At the SevenNet-0 (machine-learned potential) level, Y4SeO3F4 in I4mm (remark: doubtful: the cell and its end members may not have kept one structure) shows an E_mix (ref. YOF and YSeF, both P4/nmm) of 192.1 meV/atom.